Compound, Symmetry, Functional, Result
LiMoO2(PO4), P2_1/c, r2SCAN meta-GGA, density of states effective mass for electrons 9.9 m_0; NC (300 K) 7.8e+20 cm^-3; energy separation between the two lowest conduction bands 0.00 eV; effective mass (holes) 7.5 m_0; hole density-of-states effective mass 7.5 m_0; 300 K effective density of valence-band states NV 5.1e+20 cm^-3
KReF6, R-3m, r2SCAN meta-GGA, density of states effective mass for electrons 3.8 m_0; NC (300 K) 1.9e+20 cm^-3; separation between the lowest conduction band and the next one of the same spin 4.56 eV; separation between the spin-up and spin-down conduction band minima 0.82 eV; effective mass (holes) 20 m_0; hole density-of-states effective mass 8.6 m_0
Ra3SeS2, P-3m1, r²SCAN+rVV10, density of states effective mass for electrons 1.1 m_0; NC (300 K) 2.8e+19 cm^-3; energy separation between the two lowest conduction bands 1.34 eV; effective mass (holes) 1.3 m_0; hole density-of-states effective mass 4.2 m_0; 300 K effective density of valence-band states NV 2.2e+20 cm^-3
La2InGaSe5, Cmc2_1, r²SCAN+rVV10, density of states effective mass for electrons 0.45 m_0; NC (300 K) 7.6e+18 cm^-3; energy separation between the two lowest conduction bands 0.42 eV; effective mass (holes) 1.1 m_0; hole density-of-states effective mass 1.9 m_0; 300 K effective density of valence-band states NV 6.3e+19 cm^-3
CsKTe, P4/nmm, r²SCAN+rVV10, density of states effective mass for electrons 0.28 m_0; NC (300 K) 3.7e+18 cm^-3; energy separation between the two lowest conduction bands 0.51 eV; effective mass (holes) 2.1 m_0; hole density-of-states effective mass 4.0 m_0; 300 K effective density of valence-band states NV 2e+20 cm^-3
KCaBiBr6, P-31c, r²SCAN+rVV10, density of states effective mass for electrons 8.9 m_0; NC (300 K) 6.7e+20 cm^-3; energy separation between the two lowest conduction bands 0.00 eV; effective mass (holes) 11 m_0; hole density-of-states effective mass 15 m_0; 300 K effective density of valence-band states NV 1.5e+21 cm^-3
C17H18N4S, P-1, r²SCAN+rVV10, density of states effective mass for electrons 4.0 m_0; NC (300 K) 2e+20 cm^-3; energy separation between the two lowest conduction bands 0.09 eV; effective mass (holes) 14 m_0; hole density-of-states effective mass 8.7 m_0; 300 K effective density of valence-band states NV 6.4e+20 cm^-3
VS, Cmcm, r2SCAN meta-GGA, density of states effective mass for electrons 5.6 m_0; NC (300 K) 3.3e+20 cm^-3; separation between the lowest conduction band and the next one of the same spin 0.00 eV; effective mass (holes) 3.6 m_0; hole density-of-states effective mass 8.6 m_0; 300 K effective density of valence-band states NV 6.3e+20 cm^-3
C4H14CoN2O6P2, C2/c, r²SCAN+rVV10, density of states effective mass for electrons 29 m_0; NC (300 K) 3.9e+21 cm^-3; separation between the lowest conduction band and the next one of the same spin 0.01 eV; hole density-of-states effective mass 20 m_0; 300 K effective density of valence-band states NV 2.3e+21 cm^-3; spacing between the uppermost valence band and the next one of like spin 0.05 eV
Li2GeV2SiO10, Pm, r2SCAN meta-GGA, density of states effective mass for electrons 7.1 m_0; NC (300 K) 4.8e+20 cm^-3; energy separation between the two lowest conduction bands 0.04 eV; effective mass (holes) 2.2 m_0; hole density-of-states effective mass 2.8 m_0; 300 K effective density of valence-band states NV 1.2e+20 cm^-3
Sr2PI, R-3m, r²SCAN+rVV10, density of states effective mass for electrons 1.1 m_0; NC (300 K) 2.8e+19 cm^-3; energy separation between the two lowest conduction bands 1.47 eV; effective mass (holes) 3.1 m_0; hole density-of-states effective mass 5.6 m_0; 300 K effective density of valence-band states NV 3.3e+20 cm^-3
PbAlAtO6, P312, r2SCAN meta-GGA, density of states effective mass for electrons 0.44 m_0; NC (300 K) 7.4e+18 cm^-3; energy separation between the two lowest conduction bands 4.66 eV; effective mass (holes) 0.74 m_0; hole density-of-states effective mass 1.2 m_0; 300 K effective density of valence-band states NV 3.3e+19 cm^-3